{"compound": "ordered Sc0.8In0.2N", "space_group": "C2/m", "method": "DFT-PBE", "lattice constant a [Å]": 10.66, "lattice constant b [Å]": 3.230, "lattice constant c [Å]": 7.884}
{"compound": "rhombohedral In2O3", "method": "DFT (r2SCAN)", "lattice constant a [Å]": 5.508, "lattice constant c [Å]": 14.56, "density [g/cm³]": 7.231, "mean distance to the nearest neighbour [Å]": 2.130, "shortest distance between two atoms [Å]": 2.130, "lab value": "a = 5.487, c = 14.51 Å (α, corundum), density = 7.3115 g/cm³ (α, corundum)"}
{"compound": "ordered InP0.5As0.5", "space_group": "Pmm2", "method": "DFT-PBE", "lattice constant a [Å]": 4.296, "lattice constant b [Å]": 4.297, "lattice constant c [Å]": 18.21}
{"compound": "ordered In0.75Ga0.25Se0.75S0.25", "space_group": "P3m1", "method": "r2SCAN+D3(BJ)", "lattice constant a [Å]": 3.912, "lattice constant c [Å]": 16.63}